Computed values

When ordered SnW0.5Mo0.5S4 (Pmm2) is calculated with rVV10, the a-axis length is 3.433 Å, the length of lattice vector b is 11.75 Å and the lattice parameter c is 6.461 Å.